Compound & Space group & Case & Functional & N K-edge energy at the first inflection point (full core hole) [eV] & Energy of the first absorption maximum at the nitrogen K edge in the full-core-hole (FCH) approximation [eV] & σ$_{abs}$ at the first N K-edge XAS peak (FCH) [Mb] & Energy of the strongest N K-edge peak (full core hole) [eV] \\
\hline
Re$_7$CN$_2$ & P$\bar{6}$m2, No. 187 & element: N, hole: whole & r²SCAN, with a whole hole & 399.0 & 401.0 & 2.095 & 401.0 \\